Simulation summary

Q: What does DFT-LDA give for polar orthorhombic (Pca21) Hf0.5Zr0.5O2 with Sc on 6.25% of the cation sites and compensating vacancies on 1.56% of the O sites ((111) film at -2% biaxial strain, one quasi-random Hf15Zr15Sc2O63 cell, uniform polarization reversal with oxygen crossing the cation planes, through Pbcm) (remark: not checked against measurements)?
A: The energy barrier for polarization reversal is 131.1 meV per formula unit, the energy offset of the reversed-polarization state from the starting state, without dopant migration is 8.9 meV per formula unit and the half the switched polarization along c is 65.7 μC/cm².

Q: What does HSE06 on r2SCAN+rVV10 geometries give for Al-substituted polar orthorhombic ZrO2 with Al on 6.25% of cation sites and 1.56% of the O sites vacant to compensate it ((111) film, 0% biaxial strain, Zr30Al2O63 SQS cell, homogeneous polarization switching with polar and spacer layers interchanged) (remark: not checked against measurements)?
A: The energy barrier for polarization reversal is 25.9 meV per formula unit.

Task: estimate the HSE06 on r2SCAN+rVV10 geometries result for Ga-substituted polar orthorhombic Hf0.5Zr0.5O2 with Ga on 6.25% of cation sites and 1.56% of the O sites vacant to compensate it ((001) film, -3% biaxial strain, Hf15Zr15Ga2O63 SQS cell, homogeneous polarization switching with polar and spacer layers interchanged) (remark: not checked against measurements).
Answer: energy barrier for polarization reversal 52.0 meV per formula unit

Q: What does DFT-LDA give for Ce-doped polar orthorhombic HfO2 (Pca2₁) with Ce on 6.25% of cation sites ((001) film, -2% biaxial strain, Hf30Ce2O64 SQS cell, homogeneous polarization switching with polar and spacer layers interchanged) (remark: not checked against measurements)?
A: The energy barrier for polarization reversal is 61.2 meV per formula unit, the energy offset of the reversed-polarization state from the starting state, without dopant migration is 0.0 meV per formula unit and the half the switched polarization along c is 58.8 μC/cm².

Q: What does GGA-PBEsol give for wurtzite GaN with As on 8.33% of the anion sites (stress-free, Ga48N44As4 cell, uniform polarization reversal through the layered hexagonal structure) (remark: not checked against measurements)?
A: The energy barrier for polarization reversal is 508.1 meV per formula unit, the energy offset of the reversed-polarization state from the starting state, without dopant migration is 0.0 meV per formula unit and the half the switched polarization along c is 127.3 μC/cm².

Task: estimate the DFT-LDA result for Ba-substituted polar orthorhombic ZrO2 with Ba on 3.12% of cation sites and 1.56% of the O sites vacant to compensate it (ε = 0% (biaxial), (111) film, Zr31BaO63 SQS supercell, uniform P reversal, oxygen moving across the cation planes via a Pbcm structure) (remark: not checked against measurements).
Answer: energy barrier for polarization reversal 128.8 meV per formula unit, energy offset of the reversed-polarization state from the starting state, without dopant migration -0.1 meV per formula unit and half the switched polarization along c 63.2 μC/cm²

Task: estimate the r2SCAN+rVV10 result for Ba-substituted polar orthorhombic HfO2 with Ba on 3.12% of cation sites and 1.56% of the O sites vacant to compensate it (ε = -3% (biaxial), (001) film, Hf31BaO63 SQS supercell, uniform P reversal, oxygen moving across the cation planes via a Pbcm structure) (remark: not checked against measurements).
Answer: energy barrier for polarization reversal 118.5 meV per formula unit, energy offset of the reversed-polarization state from the starting state, without dopant migration -0.1 meV per formula unit and half the switched polarization along c 62.5 μC/cm²

Q: What does GGA-PBEsol give for boron-doped wurtzite AlN (4.17% of cation sites) (zero stress, one Al46B2N48 SQS supercell, coherent switching path through the planar layered-hexagonal structure) (remark: not checked against measurements)?
A: The energy barrier for polarization reversal is 224.5 meV per formula unit and the energy offset of the reversed-polarization state from the starting state, without dopant migration is 0.0 meV per formula unit.